Computed values

Calculations on Mg6Bi3As (Cm) with LDA (remark: doubtful: it includes the strain energy of another functional's geometry) yield a ΔH_mix relative to Mg₃Bi₂ (P3̄m1) and Mg₃As₂ (P3̄m1) of 25.55 meV atom⁻¹.
Calculations on Mg₆BiAs₃ (Cm, No. 8) with LDA yield a ΔH_mix relative to Mg₃Bi₂ (P3̄m1) and Mg₃As₂ (P3̄m1) of 25.72 meV atom⁻¹.